{"compound": "pristine (110) facet of Cu", "system": "ordered monolayer of the phosphonic acid C18H39O3P (R-PO(OH)2 → RPO3H* + ½ H2, R = octadecyl), 3.72 molecules per square nanometre, with 1 in the computational cell", "method": "rev-vdW-DF2", "remark": "not checked against measurements", "φ (uncoated substrate) [eV]": 4.73}
{"compound": "pristine (0001) facet of Ru", "system": "ordered monolayer of the phosphonic acid C12H27O3P (R-PO(OH)2 → RPO3H* + ½ H2, R = dodecyl), 3.97 molecules per square nanometre, with 1 in the computational cell", "method": "optB88-vdW on rev-vdW-DF2 geometries", "remark": "not checked against measurements; noisy by about 0.05 eV", "φ (uncoated substrate) [eV]": 5.32}
{"compound": "bare Al(111)", "system": "ordered monolayer of the phosphonic acid C12H24F3O3P (R-PO(OH)2 → RPO3H* + ½ H2, R = 12,12,12-trifluorododecyl), 4.15 molecules per nm², 2 per cell", "method": "rev-vdW-DF2", "remark": "not checked against measurements", "φ (uncoated substrate) [eV]": 4.23}
{"compound": "pristine (111) facet of Pt", "system": "ordered monolayer of the phosphonic acid C11H23O3P (R-PO(OH)2 → RPO3H* + ½ H2, R = undec-10-enyl), 3.75 molecules per square nanometre, with 1 in the computational cell", "method": "optB88-vdW on rev-vdW-DF2 geometries", "remark": "not checked against measurements; noisy by about 0.05 eV", "φ (uncoated substrate) [eV]": 6.00}